Simulation summary

When a neutral vacancy on the Ga sublattice (V_Ga) in ordered GaSb₀.₂₅As₀.₇₅ in P4̄3m (supercell size: 32 atoms) is calculated with GGA-PBE, the average outward relaxation of the first-neighbor shell around the defect is -0.301 angstrom and the maximum host-atom displacement is 0.640 angstrom.
We ran PET-OMAD-S (machine-learned potential) on WTaC in P3m1 and found that its average volume per atom is 12.9 Å^3/atom.